DFT results

When the O atom (of those within 4 Å) whose 1s level changes most at interstitial H (charge -1) in a-InGaZnO (In:Ga:Zn = 1:1:4) is calculated with HSE06 ΔSCF on r2SCAN geometries (remark: not checked against measurements; a learned potential made the glass; without the cell's charged background, about 0.2 eV higher per unit of positive charge; some sites include a lasting rearrangement of the glass; most sites probably have a lower form), the site-averaged O 1s CLS (24 sites, site BE minus mean O BE in the defect-free film) is -0.39 eV, the lowest O 1s core-level shift among 24 sites, relative to the mean O 1s binding energy of the defect-free film is -1.24 eV, the O 1s binding energy minus its mean over O atoms in the defect-free film, highest of 24 sites is 0.86 eV, the average O 1s BE shift for the 3 sites with 1 Ga and 3 Zn nearest neighbors (vs. the O mean in the defect-free film) is 0.10 eV and the mean shift in O 1s core-electron binding energy (ΔCEBE) across the 3 sites whose first coordination shell is 1 In, 1 Ga and 1 Zn, measured from the O average in the defect-free film is -0.19 eV.

We ran PBEsol on rescaled r2SCAN geometries on the V_Si–N complex in pentatitanium trisilicide (Ti5Si3) [P63/mcm] (Si vacancy creation plus N insertion beside 4 Ti, chemical potentials set by N2 gas and pure silicon) (remark: not checked against measurements; a site further from the vacancy may bind it more) and found that its energy of solution ΔE_sol (ZPE not included) is 1.07 eV and its solution energy E_sol with r²SCAN ZPE is 1.05 eV.

When an O atom (bonded to 2 In and 2 Zn; 3.67 Å from the defect) at an O vacancy (charge 0; the missing O was bonded to 2 In and 2 Zn; nearest metals Zn at 1.5 Å, In at 1.9 Å, In at 2.0 Å, Zn at 2.9 Å and Zn at 3.5 Å) in a-InGaZnO (In:Ga:Zn = 5:1:3) is calculated with DFT-r2SCAN (remark: such values missed their lab check; a learned potential made the glass; the structure isn't a minimum in HSE06; the sign means little, as η is near 1), the ¹⁷O quadrupole coupling constant (C_Q) is -1.95 MHz and the asymmetry η_Q of the quadrupole coupling tensor is 0.98.

We ran rev-vdW-DF2 on an ordered monolayer of the amine C12H27N (R-NH2 → RNH2*, R = dodecyl) on bare (111)-oriented iridium surface (surface density 4.49 molecules per nm², 2 in each cell) (remark: not checked against measurements; a thicker slab probably binds a little more strongly) and found that its ΔE_rxn per molecule (vs uncoated surface + gas, negative if favourable) is -2.01 eV and its energy change per unit area on reaction of the gas with the uncoated surface (negative if energy is released) is -9.0 eV/nm².

We ran DFT-r2SCAN on an O atom (bonded to 3 In and 1 Zn; 3.85 Å from the defect) at interstitial H (charge +1; as a hydroxyl; nearest metals In at 2.7 Å, In at 2.8 Å, Zn at 2.8 Å, In at 2.9 Å and In at 3.1 Å) in amorphous In-Zn oxide (In:Zn = 2:1) (remark: such values missed their lab check; a learned potential made the glass) and found that its ¹⁷O quadrupole coupling constant (C_Q) is -1.21 MHz and its asymmetry η_Q of the quadrupole coupling tensor is 0.87.

We ran LAK on r2SCAN geometries on an O atom (bonded to 3 In and 1 Zn; 3.12 Å from the defect) at two interstitial H from a split H2 (charge 0; as one H on metal and a hydroxyl; the metals nearest to either H are In at 1.9 Å, Zn at 2.4 Å, Zn at 2.4 Å, Zn at 2.5 Å and Zn at 2.5 Å) in a-InGaZnO (In:Ga:Zn = 2:1:2) (remark: such values missed their lab check; a learned potential made the glass) and found that its ¹⁷O quadrupole coupling constant (C_Q) is 2.42 MHz.

We ran ωB97X-D3(BJ) on the gas-phase protolysis Ru(acac)3 + HCl → Ru(acac)2Cl + Hacac (Hacac: acetylacetone (enol), acac: acetylacetonate) and found that its d(Ru-O) for the reacting bond of reactant 1 is 2.00 angstrom, its BO_Mayer(Ru–O) of the reacting bond in reactant 1 is 1.09, its q_Hirshfeld(Ru) in the first reactant is 0.57 e, its d(H–Cl) of the reacting bond in the second reactant is 1.28 angstrom and its H–Cl Mayer bond order in the second reactant (reacting bond) is 0.99.

When Ga on Mo's site in Mo2C [Pbcn] (rich limits set by the pure elements or spontaneous vacancies, ignoring other compounds) is calculated with PBEsol on r2SCAN geometries (remark: not checked against measurements), the dissolution energy of Ga from bulk Ga (Mo-rich) is 1.80 eV and the dissolution energy of Ga from bulk Ga (C-rich) is 1.49 eV.

When a defect pair of S at a substitutional site and a Ni interstitial defect in diamond cubic silicon (lowest formation energy configuration for each q) is calculated with DFT-HSE06, the change in charged-state formation energy at E_F = VBM, q = +1, hydrostatic ΔV/V = -1.5% is 61 meV, the change in charged-state formation energy at E_F = VBM, q = +1, hydrostatic ΔV/V = +1.5% is -65 meV, the change in defect formation energy at -2% biaxial strain in the (001) plane, most favorable orientation, charge state +1, Fermi level at the VBM is 78 meV, the change in defect formation energy at +2% biaxial strain in the (001) plane, most favorable orientation, charge state +1, Fermi level at the VBM is -29 meV, the ΔE_form (-1% strain, uniaxial stress ∥ [110], q = +1, E_F at VBM, most stable orientation) is 58 meV and the ΔE_form (+1% strain, uniaxial stress ∥ [110], q = +1, E_F at VBM, most stable orientation) is -54 meV.

We ran DFT-HSE06 on a defect pair of a N dopant on an O site and a Li interstitial defect in quartz (silica) [P3221] (charge +1, spin 1/2, about C1 symmetry, nucleus: O with 2 Si at 1.59 to 1.62 Å, 2.71 Å from the atom with the most spin) and found that its integrated p spin density inside the atomic PAW sphere is 0.016 electrons.

When the 12 non-hydroxyl O atoms (those within 4 Å of the defect) at interstitial H (charge -1; as a hydroxyl; nearest metals Zn at 2.4 Å, Ga at 2.5 Å, Ga at 2.6 Å, Zn at 2.6 Å and Ga at 2.9 Å) in a-GaZnO (Ga:Zn = 1:1) is calculated with DFT-r2SCAN (remark: not checked against measurements; a learned potential made the glass; metals trap two of the electrons; without the cell's charged background, about 0.2 eV higher per unit of positive charge), the mean initial-state O 1s core-level shift (CLS) in binding energy vs. the same atoms without the defect is -0.01 eV.

We ran DFT-PBEsol on Au diffusion along the Σ5 (210)[001] symmetric tilt grain boundary in fcc Rh (remark: the same calculation in r2SCAN missed its lab check) and found that its energy of the segregated solute minus that at its most stable site in bulk Rh is -0.76 eV.

When N on O's site next to N on O's site in monoclinic ZrO2 [P21/c] (charge +3, spin 1/2, on the O site with 3 Zr at a mean 2.09 Å and the O site with 3 Zr at a mean 2.09 Å, about C1 symmetry, nucleus: O with 4 Zr at 2.15 to 2.27 Å, 2.99 Å from the atom with the most spin) is calculated with r2SCAN on HSE06 geometries, the spin density integrated over the atom's Voronoi cell is 0.015 electrons.

We ran harmonic transition-state theory on optB88-vdW//rev-vdW-DF2 on CH2N* dissociation to HCN* + H* over N-precovered (8.2 nm⁻²), Al-terminated θ-CuAl2(001) (supercell area of 1.46 nm²) (remark: the same calculation in rev-vdW-DF2 missed its lab check on clean surfaces' barriers; the surface itself rearranges; the layer rearranges into a higher form than its reference, and a lower one may exist; the layer rearranges into a lower form than its reference; the layer has a lower arrangement that the search missed; the search may have missed a lower arrangement of the layer; may include a further rebuilding of the surface) and found that its log10 k_b (s⁻¹ per site, unit coverages) at 300 °C is 8.6.

We ran spin-polarized r2SCAN+rVV10 on geometries relaxed without spin on an orthorhombic (Pca2_1) ZrO2(001) ferroelectric capacitor with Ti-terminated TiN(111) electrodes at zero bias (8 cation planes thick, rock-salt TiN strained to fit the film, abrupt single-domain model, polarization counted from cubic fluorite, with 1/2 O added and 1/2 H added for each outermost cation at its top interface, polarized away from the top interface) (remark: not checked against measurements; includes any change in the interface's reconstruction) and found that its ΔE_OH relative to the stoichiometric interface, O2 and H2 references at 0 K, uncorrected is -5.93 eV per OH added.

We ran rev-vdW-DF2 on atomic C adsorbed on Al/Ru-terminated RuAl(110) (remark: this method missed its lab check) and found that its reaction energy of formation from gaseous CH4 and gaseous H2 is 1.25 eV.

When vanadium diffusing by the vacancy mechanism in hafnium nitride (HfN) [Fm-3m] (occupying the Hf lattice site, associated with a missing Hf atom) is calculated with optB86b-vdW on r2SCAN geometries (remark: not checked against measurements), the solute–vacancy binding energy (positive = attractive) is 0.11 eV.

When SiH2I2 adsorbed at 5.7 I nm⁻² precoverage on the Ni-terminated δ-Ni2Si(100) surface (axes b<a<c) (supercell area of 1.05 nm²) is calculated with rev-vdW-DF2 (remark: this method missed its lab check on clean surfaces; an adsorbed state may be short-lived; an adsorbate has partly split; it may split as it lands), the coverage-induced change in adsorption energy from the clean surface (positive if weaker) is 1.51 eV.

When dissolved Zn in PtAl2 [Fm-3m] (rich limits set by the pure elements or spontaneous vacancies, ignoring other compounds) is calculated with optB86b-vdW on r2SCAN geometries (remark: the same calculation in r2SCAN missed its lab check), the Pt-rich equilibrium activation enthalpy of diffusion via V_Al, with its most stable site as the zero of energy is 1.91 eV and the equilibrium activation energy Q for diffusion via Al vacancies in the Al-rich limit, measured from its lowest-energy site is 4.28 eV.

When a defect pair of S at a substitutional site and an O interstitial defect in diamond-cubic germanium (at the measured lattice, charge +1, spin 1/2, about C1 symmetry, nucleus: Ge with 4 Ge at 2.44 to 2.45 Å, 6.08 Å from the atom with the most spin) is calculated with r2SCAN on HSE06 geometries, the spin density integrated over the atom's Voronoi cell is 0.023 electrons.

We ran DFT-HSE06 on a Ge dangling bond (backed by three Ge) with B in place of the Ge near the interface of HfO2 on Ge(001) (0.6 Å into the Ge from interface 2, the lower (001) face of Ge against HfO2) (remark: one site in one model) and found that its net spin magnetic moment in charge state 0 is 0.00 μ_B, its d_min of the B atom (bond to Ge, q = 0) is 2.058 angstrom and its IAO charge of the B atom, charge state 0 is -0.35 e.

We ran PBEsol on r2SCAN+rVV10 geometries on a ferroelectric o-phase (Pca21) Hf0.5Zr0.5O2 (001) layer between two grounded Mo (110) contacts (8 cation planes thick, ordered alloy, bcc Mo strained to fit the film, abrupt single-domain model, polarization counted from cubic fluorite, polarized from bottom to top, with one O moved from the film's outermost layer into the electrode at the top interface, one per 79 Å², neutral cell) (remark: the same calculation in r2SCAN+rVV10 missed its lab check) and found that its energy to transfer that O atom into the electrode is 2.11 eV.

When a vanadium dopant on an Al site in sapphire (alumina) (charge 0, spin 1, about C3 symmetry, nucleus: Al with 6 O at 1.85 to 1.99 Å, 2.69 Å from the atom with the most spin) is calculated with PBEsol on HSE06 geometries (remark: the isotropic part lacks core polarization), the isotropic hyperfine parameter a for ²⁷Al is -1.01 MHz and the ²⁷Al anisotropic hyperfine constant b (A∥ = a + 2b) is 0.79 MHz.

We ran rev-vdW-DF2 on SiH3Cl on F-precovered (12.3 F/nm²) Ru/Si-terminated CsCl-type RuSi(110) (supercell area of 0.97 nm²) (remark: the surface itself rearranges; the layer rearranges into a lower form than its reference; an adsorbed state may be short-lived; it may split as it lands; the layer has a lower arrangement that the search missed; may include a further rebuilding of the surface) and found that its nearest surface Ru distance from adsorbate Si is 2.98 angstrom, its nearest surface Ru distance from adsorbate H is 1.79 angstrom, its maximum Si-H bond length within the adsorbate is 1.57 angstrom and its r(Si–Cl) within the adsorbate is 2.04 angstrom.

When non-polar orthorhombic (Pbcn) HfO2 with N on 3.12% of the anion sites and F on 3.12% of the anion sites (no applied stress or strain, modeled with a Hf32O60N2F2 cell) is calculated with DFT-r2SCAN (remark: not checked against measurements), the calculated E_g (counting any defect levels) is 4.5 eV.

When a single interstitial Pt atom in a-InGaZnO4 (defect charge +2, E_F at mid-gap, mean over cells (lowest-energy site in each)) is calculated with r2SCAN+rVV10 on r2SCAN geometries (remark: not checked against measurements; a learned potential made the glass), the solution energy referenced to bulk Pt is 0.07 eV and the solution energy relative to a free Pt atom is -6.04 eV.

We ran r2SCAN+rVV10 on Al_3 adsorbed on the (2×1) O/W(110) surface with 0.50 ML O in triply coordinated sites (energetically lowest form found, including reactive binding to the surface) (remark: this method missed its lab check; it reacts with the surface, and a lower structure may well be missing) and found that its average adatom–adatom binding energy per atom of the cluster, isolated-adatom reference (positive = attractive) is 0.75 eV, its E_form per atom (vs. bulk metal) is -0.37 eV and its E_b/n relative to isolated gas-phase atoms (positive = bound) is 4.11 eV.

We ran DD-PBE0 on r2SCAN geometries on an extra Rh atom in amorphous SiO2 with one OH group to six Si (charge +1, mean over cells) (remark: not checked against measurements; the glass is a bond-switching model) and found that its migration barrier over 10 Å from the lowest-energy site is 0.83 eV.

We ran harmonic transition-state theory on optB88-vdW//rev-vdW-DF2 on the elementary step Nb(CH3)3Cl2* → Nb(CH3)2Cl2* + CH3* over the Si termination of NbSi2(10-12) in the presence of preadsorbed hydrogen (9.8 atoms/nm²) (supercell area of 1.53 nm²) (remark: the same calculation in rev-vdW-DF2 missed its lab check on clean surfaces' barriers; the layer rearranges into a higher form than its reference, and a lower one may exist; may be too fast, as any rise to the separated fragments isn't counted) and found that its log10 k_f(200 °C) in s⁻¹ is 11.3, its log10 k_f(300 °C) in s⁻¹ is 11.7, its log10 k_f(400 °C) in s⁻¹ is 11.9 and its common logarithm of the reaction probability per surface collision from the gas phase at 300 °C, layer blocking not included is -2.2.

We ran DFT-HSE06 on a Hf dopant on an Al site in 2H-aluminum nitride (charge 0, spin 1/2, about Cs symmetry, nucleus: N with 3 Al at 1.87 to 1.90 Å and 1 Hf at 2.10 Å, 2.1 Å from the atom with the most spin) (remark: rough, as it's sensitive to the k-mesh) and found that its smallest-magnitude principal value of the ¹⁴N hyperfine tensor is 3.09 MHz, its intermediate-magnitude principal value of the ¹⁴N hyperfine tensor is 3.32 MHz, its A(¹⁴N) principal value (largest in magnitude) is 7.18 MHz and its core contribution to A_iso(¹⁴N) is -0.69 MHz.

When titanium aluminide (TiAl) [P4/mmm] (L1_0 structure, uniaxial compression along [100], other stresses relaxed) is calculated with DFT-r2SCAN (remark: run without spin, though a magnetic state lies lower at the highest stress), the compressive true stress σ_true at 0.8% compressive strain is 1.01 GPa, the compressive true stress σ_true at 2% compressive strain is 2.35 GPa, the compressive true stress σ_true at 4% compressive strain is 4.17 GPa, the compressive true stress σ_true at 6% compressive strain is 6.06 GPa, the compressive true stress σ_true at 8% compressive strain is 7.94 GPa and the compressive true stress σ_true at 10% compressive strain is 9.48 GPa.

When monolayer NbOClI of NbOI2 type, Cl-top and I-bottom (antipolar phase with polarization reversed in every other row of cells, on the polar lattice) is calculated with DFT-PBEsol (remark: not checked against measurements), the energy referenced to the polar configuration is -0.2 meV per 8-atom cell.